Computed values

transition-state theory on RPBE//r²SCAN+rVV10 run on SiO2(101) surface (α-cristobalite) bearing 4.9 OH/nm² as single silanols, reaction O-Hf(NEtMe)3* + iPrOH → O-Hf(NEtMe)2(OiPr)* + HNEtMe (co-reactant's ligand exchange; following O-H* + Hf(NEtMe)4 → O-Hf(NEtMe)3* + HNEtMe; the grafted Hf is bonded to one O and one OH of the surface), 1.63 nm² cell (remark: r2SCAN+rVV10 missed its lab check on barriers) finished: log k (base 10, s⁻¹) referenced to the adsorbed state, T = 100 °C = 6.3, log k (base 10, s⁻¹) referenced to the adsorbed state, T = 200 °C = 7.7